Calculated properties

Formula, Space group, Theory, Remark, Result
Mg3Ba3Sb2AsH3, R3, MACE-MPA-0 (machine-learned potential), -, elastic stiffness coefficient c44 31.45 GPa; VRH Poisson's ratio 0.203; longitudinal wave velocity of the polycrystalline aggregate 3.848 km/s; transverse acoustic velocity vT in polycrystalline form 2.349 km/s; elastic Debye temperature θD 265.3 K
MoNb5, P4/mmm, PET-OMat-S (machine-learned potential), -, elastic stiffness coefficient c44 4.14 GPa; VRH Poisson's ratio 0.458; longitudinal wave velocity of the polycrystalline aggregate 4.820 km/s; transverse acoustic velocity vT in polycrystalline form 1.350 km/s; elastic Debye temperature θD 175.5 K
NbMn, Pm-3m, DFT (PBEsol), -, elastic stiffness coefficient c44 66.47 GPa; VRH Poisson's ratio 0.324; longitudinal wave velocity of the polycrystalline aggregate 6.433 km/s; transverse acoustic velocity vT in polycrystalline form 3.280 km/s; elastic Debye temperature θD 455.4 K
ordered TiZrGe0.5Si0.5, P4mm, MACE-MPA-0 (machine-learned potential), -, elastic stiffness coefficient c44 56.54 GPa; VRH Poisson's ratio 0.305
PtCa2H4, I4/mmm, PET-OMAD-S (machine-learned potential), -, elastic stiffness coefficient c44 31.96 GPa; VRH Poisson's ratio 0.232; longitudinal wave velocity of the polycrystalline aggregate 4.301 km/s; transverse acoustic velocity vT in polycrystalline form 2.541 km/s; elastic Debye temperature θD 368.4 K
YMoGa, P4/nmm, SevenNet-l3i5 (machine-learned potential), doubtful: it relaxed to a cell whose proportions differ from the given one's by over 8%, elastic stiffness coefficient c44 40.28 GPa; VRH Poisson's ratio 0.359
ordered Sr0.8Ba0.2O, I4/mmm, MACE-MPA-0 (machine-learned potential), -, elastic stiffness coefficient c44 47.45 GPa; VRH Poisson's ratio 0.241; longitudinal wave velocity of the polycrystalline aggregate 5.342 km/s; transverse acoustic velocity vT in polycrystalline form 3.121 km/s; elastic Debye temperature θD 389.7 K
HfTiCu, P4/nmm, MACE-MPA-0 (machine-learned potential), -, elastic stiffness coefficient c44 71.93 GPa; VRH Poisson's ratio 0.317; longitudinal wave velocity of the polycrystalline aggregate 4.352 km/s; transverse acoustic velocity vT in polycrystalline form 2.252 km/s; elastic Debye temperature θD 290.9 K
ordered Cd0.6Hg0.4Se0.2Te0.8, R3m, Stillinger-Weber (force field), -, elastic stiffness coefficient c44 17.09 GPa; VRH Poisson's ratio 0.313; longitudinal wave velocity of the polycrystalline aggregate 3.211 km/s; transverse acoustic velocity vT in polycrystalline form 1.674 km/s; elastic Debye temperature θD 174.7 K
SrCaAu2P2, P-3m1, DFT (PBEsol), -, elastic stiffness coefficient c44 33.35 GPa; VRH Poisson's ratio 0.263; longitudinal wave velocity of the polycrystalline aggregate 4.188 km/s; transverse acoustic velocity vT in polycrystalline form 2.374 km/s; elastic Debye temperature θD 283.4 K
B4P2AsSb, P-4m2, PET-OMat-S (machine-learned potential), -, "elastic stiffness coefficient c44 132.1 GPa; VRH Poisson's ratio 0.159; hardness (Vickers, empirical estimate) 17.29 GPa; longitudinal wave velocity of the polycrystalline aggregate 7.887 km/s; transverse acoustic velocity vT in polycrystalline form 5.021 km/s; elastic Debye temperature θD 685.2 K"
Ca2PtSe, R-3m, PET-OMat-S+D3(BJ) (machine-learned potential), -, elastic stiffness coefficient c44 41.54 GPa; VRH Poisson's ratio 0.265; longitudinal wave velocity of the polycrystalline aggregate 3.912 km/s; transverse acoustic velocity vT in polycrystalline form 2.214 km/s; elastic Debye temperature θD 251.8 K